Simulation summary

formula & symmetry & system & functional & remark & result \\
\hline
CuNb2O6 & P222 & - & r2SCAN+U & - & bulk modulus 159 GPa \\
ordered Ga$_{0.25}$Al$_{0.75}$Sb & I$\bar{4}$2m & temperature: 300 & r2SCAN+rVV10 & - & lattice thermal conductivity along c at 300 K by the Boltzmann equation in r2SCAN 39.33 W/(m K) \\
V$_{2}$O$_{3}$F & Cmcm & - & r2SCAN+U & - & largest atomic moment 1.46 μB; magnetisation 0.55 T; lead of parallel spins over the best other order 5 meV per magnetic atom \\
La$_{2}$GeI$_{2}$ & R$\bar{3}$m & temperature: 900, bands: hse06, carriers: electrons, doping: 19 & perturbation theory (r2SCAN) & - & electronic permittivity, as AMSET was given it 10.2 \\
SnZnCdHgCs$_{2}$Sb$_{4}$ & C222 & - & hybrid DFT (HSE06) & - & magnetic moment 0.00 μB/atom \\
Ga$_{2}$ZnIr & P4$_{2}$nm & - & DFT (r2SCAN) & - & energy above competing phases 23 meV/atom \\
ScZn$_{4}$KO$_{6}$ & R$\bar{3}$m & temperature: 300 & DFT (r2SCAN) & - & lattice thermal conductivity in its best direction at 300 K by the Boltzmann equation in r2SCAN 17.84 W/(m K); mean lattice thermal conductivity with one isotope of each element at 300 K by the Boltzmann equation in r2SCAN 15.16 W/(m K); share of the heat-carrying phonons' scattering that is by four-phonon collisions at 300 K by the Boltzmann equation in r2SCAN 7.7 %; free path beyond which half of the heat is carried at 300 K by the Boltzmann equation in r2SCAN 30.5 nm; lattice thermal conductivity along a at 300 K by the Boltzmann equation in r2SCAN 17.84 W/(m K); lattice thermal conductivity along b at 300 K by the Boltzmann equation in r2SCAN 17.84 W/(m K) \\
MgPb$_{4}$Se$_{5}$ & C2/m & temperature: 300 & Boltzmann equation in r2SCAN+rVV10 & - & mean width of the phonons, as a share of their frequency, at 300 K by the Boltzmann equation in r2SCAN 8.38 % \\
In$_{27}$Cs$_{8}$Sb$_{19}$ & R3 & - & r2SCAN+rVV10 & - & formation energy -0.36 eV/atom \\
tetragonal scheelite BiVO4 & I41/a & - & an optimally tuned hybrid with spin-orbit coupling & - & theoretical band gap 3.18 eV \\
Sc$_{3}$Mg$_{2}$BiS$_{8}$ & R$\bar{3}$m & start: r²SCAN, carriers: holes & G0W0 from r2SCAN, with spin-orbit coupling where it matters, at 300 K & - & density-of-states mass of the holes by G0W0 4.19 mₑ \\
Re$_{3}$H & R$\bar{3}$c & - & DFT (r2SCAN) & - & formation energy 0.03 eV/atom \\
Ga$_{3}$YLa$_{2}$O$_{9}$ & P3c1 & - & DFT (r2SCAN) & - & theoretical band gap 4.55 eV \\
Sc$_{7}$S$_{8}$ & Fm$\bar{3}$m & - & DFT (r2SCAN) & - & bulk modulus 93 GPa \\
OF$_{6}$C & Cm & - & r2SCAN+rVV10 & - & magnetic moment 0.00 μB/atom \\
ZnPd3O6 & Cmmm & temperature: 300 & Boltzmann equation in PET-MAD, on a structure that the potential relaxed and DFT didn't & - & mean lattice thermal conductivity at 300 K by the Boltzmann equation in a learned potential 11.73 W/(m K); lattice thermal conductivity in its best direction at 300 K by the Boltzmann equation in a learned potential 15.72 W/(m K); lattice thermal conductivity in its worst direction at 300 K by the Boltzmann equation in a learned potential 8.42 W/(m K); ratio of the best direction's lattice thermal conductivity to the worst's at 300 K by the Boltzmann equation in a learned potential 1.87; mean lattice thermal conductivity with one isotope of each element at 300 K by the Boltzmann equation in a learned potential 12.06 W/(m K); mean width of the phonons, as a share of their frequency, at 300 K by the Boltzmann equation in a learned potential 1.77 % \\
Ba2TiSiN4 & Pca21 & - & DFT (r2SCAN) & - & formation energy -1.37 eV/atom \\
Al$_{2}$LiF$_{7}$(311) surface & C2/c & - & DFT (r2SCAN) & perhaps lowered by a distortion & surface energy 0.76 J/m2 \\
Zn3WS4 & P-43m & - & DFT (r2SCAN) & - & formation energy -0.40 eV/atom \\
ordered CdSb$_{0.5}$As$_{0.5}$ & P2$_{1}$/c & temperature: 600, carriers: holes, doping: 19 & DFT (r2SCAN) & - & mobility of holes at 600 K by AMSET along the second-best axis 68 cm²/(V s); share of polar phonons in the pure crystal's scattering of holes at 600 K 97 %; rate at which polar phonons scatter holes in the pure crystal at 600 K 65.5 per ps; mobility with 10¹⁹ holes per cm³ at 600 K by AMSET 66 cm²/(V s); conductivity with 10¹⁹ holes per cm³ at 600 K by AMSET 160 S/cm; peak power factor with holes at 600 K by AMSET along the best axis 28.7 μW/(cm K²) \\
Ir$_{3}$GdO$_{6}$ & C2/m & - & hybrid DFT (HSE06) & - & theoretical least direct gap 3.55 eV; theoretical band gap with spin-orbit coupling 3.28 eV \\
TaTi$_{3}$S$_{6}$ & R$\bar{3}$ & - & isotropic Eliashberg theory in r2SCAN & - & superconducting temperature by isotropic Eliashberg theory in r2SCAN 7.2 K \\
K2WMo2ReO12 & R-3m & spin-orbit: if heavy & the Boltzmann equation for a metal (r2SCAN, scaled by Ziman's formula, with PBEsol's spin-orbit correction) & - & phonon-limited resistivity at 77 K by Ziman's formula in r2SCAN, with any correction for spin-orbit coupling 1.11 μΩ cm \\
Ni$_{3}$DyLaP$_{3}$O & P4/nmm & - & DFT (r2SCAN) & - & bulk modulus 124 GPa \\
Ir$_{3}$Au$_{3}$Co$_{4}$Ag$_{4}$O$_{14}$ & R3 & temperature: 300, grain: 50 & Boltzmann equation in PET-MAD, on a structure that the potential relaxed and DFT didn't & - & mean lattice thermal conductivity at 300 K by the Boltzmann equation in a learned potential 12.14 W/(m K); lattice thermal conductivity in its best direction at 300 K by the Boltzmann equation in a learned potential 13.52 W/(m K); lattice thermal conductivity in its worst direction at 300 K by the Boltzmann equation in a learned potential 11.45 W/(m K); ratio of the best direction's lattice thermal conductivity to the worst's at 300 K by the Boltzmann equation in a learned potential 1.18; mean lattice thermal conductivity with one isotope of each element at 300 K by the Boltzmann equation in a learned potential 12.25 W/(m K); mean width of the phonons, as a share of their frequency, at 300 K by the Boltzmann equation in a learned potential 0.62 % \\
Bi$_{2}$ZnBa & I4/mmm & - & DFT (r2SCAN) & - & magnetic moment 0.00 μB/atom \\
CdLi$_{2}$Cl$_{4}$ & P4$_{1}$22 & - & DFT (r2SCAN) & - & bulk modulus 30 GPa \\
CuSc2Te4 & Fd-3m & (310) surface & DFT (r2SCAN) & - & work function 5.24 eV \\
MgCo2O4 & R3m & - & DFT (r2SCAN) & without scattering by electrons or spins & lattice thermal conductivity along a at 300 K by the Boltzmann equation in r2SCAN 29.95 W/(m K); lattice thermal conductivity along b at 300 K by the Boltzmann equation in r2SCAN 29.95 W/(m K); lattice thermal conductivity along c at 300 K by the Boltzmann equation in r2SCAN 27.49 W/(m K); mean lattice thermal conductivity with one isotope of each element at 300 K by the Boltzmann equation in r2SCAN 29.32 W/(m K); lattice thermal conductivity in its best direction at 300 K by the Boltzmann equation in r2SCAN 29.95 W/(m K) \\
Li3Rh4As & R-3m & - & DFT (r2SCAN) & - & volume 12.5 Å³/atom \\
NbBiO$_{4}$ & C2/c & - & r2SCAN+rVV10 & - & formation energy -2.34 eV/atom \\
In$_{3}$TlCd$_{7}$Rb$_{3}$Sb$_{13}$ & R3m & - & r2SCAN+rVV10 & - & formation energy -0.24 eV/atom \\